Simulation summary

r2SCAN run on LiPt₂ (Fm-3m) finished: heat of formation = -0.06 eV/atom